Simulation summary

r2SCAN run on tetragonal PdCuAu₂ (P4/mmm) finished: field gradient Vzz (Pd) = 0.72 ×10²¹ V/m², field gradient's asymmetry (Pd) = 0.00, quadrupole coupling size (Pd) = 11.5 MHz, highest NQR line (Pd) = 3.44 MHz, field gradient Vzz (Cu) = -0.75 ×10²¹ V/m², field gradient's asymmetry (Cu) = 0.00
r2SCAN+U run on monoclinic Zn₃MnF₈ (Cm) finished: mean electron effective mass = 0.52 m_e
r2SCAN run on monoclinic Pt₈Al₂Si (C2/m) finished: elastic constant (C46) = 25.6 GPa
r2SCAN run on tetragonal SrAu₈Zn₄ (I4/mmm) (remark: metallic, and in good metals electrons carry most of the heat) finished: bulk over shear modulus = 6.58, longitudinal sound speed = 3.12 km/s, transverse sound speed = 1.11 km/s, mean sound speed = 1.26 km/s, Debye temperature = 144 K, minimum lattice thermal conductivity = 0.44 W/(m K)
r2SCAN shifted to the HSE06 gap with spin–orbit coupling run on orthorhombic Pb₂HfS₄ (Pbam) finished: refractive index at long wavelengths = 3.15, electronic permittivity = 9.93, refractive index at 589 nm = 3.78, birefringence at long wavelengths = 0.312, birefringence at 589 nm = 0.570, onset of direct absorption at 1 per μm = 1.73 eV
HSE06 run on orthorhombic BeInF₃ (Pnma) finished: computed least direct gap = 3.13 eV, computed band gap with spin-orbit coupling = 3.03 eV
r2SCAN run on hexagonal Ba₃YRu₂O₉ (P6₃/mmc) finished: largest spin moment within a sphere = 1.36 μB, best other order less best altermagnet = -94 meV per magnetic atom
r2SCAN+rVV10 run on triclinic C₂₃H₂₇BrO₄ (P1) finished: bulk modulus = 12 GPa